Simulation summary

Crystal, Space group, Method, VBM-referenced Fermi energy at the hole-doping limit [eV]
Ga3Te2S, C2/m, "the study of doping limits (r2SCAN+rVV10, against HSE06's band edges)", -1.00